First-principles data

We ran r²SCAN on the O knock-on in hafnium(IV) oxide (m-phase (baddeleyite, a < b < c, β = 99°), PKA coordinated by 4 Hf, 192 atoms, T = 0 K, recoil along [-0.2 -0.29 -1] at 33° to a bonded-neighbour direction, passing 0.9 Å from the O atom 2.5 Å downrange, one trajectory, E_PKA = 42.8 eV) (remark: not checked against measurements) and found that its energy stored in the relaxed damage is 5.73 eV.
We ran r2SCAN with semicore states on a Zn atom (bonded to 4 O at 1.96 to 2.03 Å) in indium zinc oxide (amorphous, 2 In per 1 Zn) (quenched, defect-free, sample ID 8) (remark: such values missed their lab check; a learned potential made the glass) and found that its quadrupole coupling C_Q of ⁶⁷Zn is 12.7 MHz.
We ran RPBE ΔSCF on r2SCAN+rVV10 geometries on a Ni atom (in C3NiO3; bonded to 3 C, and to 3 Al of the surface) of the adsorbed product of the step Ni(CO)4 → Ni(CO)3* + CO* on clean Al(111) (θ = 0.91 nm⁻²) (remark: not checked against measurements; the product may have lower forms; less sure for a transition metal in a compound) and found that its core-level Ni 2p3/2 binding-energy shift (relative to Ni bonded to 4 C in gaseous Ni(CO)4, after adding the adsorbate-free surface's work function) is -2.80 eV.
When an O atom (neighbours Ga at 2.00 Å (which has 5 O), In at 2.09 Å (5 O), In at 2.16 Å (6 O), In at 2.44 Å (7 O)) in indium gallium oxide (amorphous, 2 In per 1 Ga) (sample 2, generated by quenching, no defect introduced, smeared by 1 eV, energy axis anchored to the peak position measured for ZnO) is calculated with LAK with a full core hole on r2SCAN geometries (remark: such values missed their lab check; a learned potential made the glass), the onset of the O K-edge absorption (where the cross-section reaches 0.25 Mb) is 531.60 eV, the centroid of the O K-edge absorption (over 528 to 548 eV) is 538.64 eV, the peak energy of the O K-edge absorption (1st of 3 peaks) is 533.8 eV, the peak energy of the O K-edge absorption (2nd of 3 peaks) is 539.8 eV and the peak energy of the O K-edge absorption (3rd of 3 peaks) is 545.3 eV.
We ran rev-vdW-DF2 on the band of the twist of GeH2 bonded to two Ge (one mode per cell) at the reacting site after the step Ge2H6(g) → Ge2H5* + H* (at the two atoms of one dimer (bare Si and bare Ge)) on clean Si(001)-(2×1) surface (cell area 2.4 nm²) (remark: the product may have lower forms) and found that its harmonic wavenumber is 585 cm-1.
We ran rev-vdW-DF2 on PF3 adsorbed on Ni/Si-terminated NiSi(010) (axes b < a < c) and found that its shortest bond from adsorbate P to surface Ni is 2.12 Å and its longest F-P bond length within the adsorbate is 1.59 Å.
When a V_O–2H complex near the Al2O3/cation-terminated In0.5Ga0.5As(001) interface (interface 1 (cation-terminated upper (001) face of In0.5Ga0.5As under Al2O3), 0.1 Å into In0.5Ga0.5As) is calculated with HSE06 (remark: one site in one model; this method missed its lab check), the isotropic In-115 hyperfine coupling of the atom with the most spin (charge state +1) is 3227.8 MHz.
We ran DD-PBE0 on HSE06 geometries on an Au_Ti center in tetragonal strontium titanium trioxide in I4/mcm (charge -2, spin 1/2, about C1 symmetry, nucleus: O with 1 Ti at 1.75 Å, 1 Au at 2.31 Å and 3 Sr at 2.45 to 3.08 Å, 2.31 Å from the atom with the most spin) (remark: this charge is never the stable one; some of the distortion may be the host's own) and found that its isotropic ¹⁷O hyperfine coupling a is 6.83 MHz, its axial ¹⁷O hyperfine coupling b (A∥ = a + 2b) is -0.34 MHz, its quadrupole coupling eQVzz/h of ¹⁷O is -1.56 MHz and its net spin on the atom (in its Voronoi cell) is -0.004 electrons.
When a Zn atom (bonded to 4 O; 3.23 Å from the defect) at interstitial H (charge +1; as a hydroxyl; nearest metals In at 2.5 Å, In at 2.7 Å, In at 2.8 Å, Zn at 2.9 Å and Zn at 3.1 Å) in amorphous In-Ga-Zn-O (In:Ga:Zn = 2:1:3) is calculated with LAK on r2SCAN geometries (remark: such values missed their lab check; a learned potential made the glass), the quadrupole coupling C_Q of ⁶⁷Zn is 27.0 MHz.
When the reaction O-H* + TiCl4 → O-TiCl3* + HCl (first ligand exchange) on AlN(10-10) terminated by Al–OH and N–H groups (one per surface Al and N, respectively) (0.93 nm² supercell) is calculated with rev-vdW-DF2//r2SCAN+rVV10 (remark: not checked against measurements), the adsorption energy before reaction (negative if bound) is -1.44 eV and the reaction energy (from the separated reactants to the separated products, at the best site found) is -0.71 eV.
When a Zr_Cd center in CdMg3Te4 in P-43m (chemically ordered alloy) is calculated with HSE06, the zero phonon line (electron capture at charge +2) is 1.76 eV, the relaxation energy (electron capture at charge +2) is 0.30 eV, the mean phonon energy (electron capture at charge +2) is 25 meV, the lower bound on the Huang Rhys factor (electron capture at charge +2) is 12.1, the classical barrier to nonradiative capture (electron capture at charge +2) is 1.75 eV and the emission peak if radiative (electron capture at charge +2) is 1.46 eV.
We ran r²SCAN on an I_i center in titanium monosilicide in Pnma (other low-energy position, I in place of a host Si pushed off-site, I neighbors Ti ×7 and Si ×4, I offset 0.10 Å from the nearest regular Si lattice site) and found that its vibrational energy ħω of I in the fixed host (lowest of three modes) is 19 meV, its vibrational energy ħω of I in the fixed host (middle of three modes) is 20 meV and its vibrational energy ħω of I in the fixed host (highest of three modes) is 22 meV.